rev-vdW-DF2 run on MoBr4 adsorbed on Si-terminated Mo3Si(110) precovered with 8.9 Si per nm², 1.35 nm² cell (remark: an adsorbed state may be short-lived) finished: nearest surface Si distance from adsorbate Mo = 2.56 Å, minimum Mo-Mo bond length between adsorbate and surface = 3.05 Å, nearest surface Si distance from adsorbate Br = 2.39 Å, maximum Mo-Br bond length within the adsorbate = 2.93 Å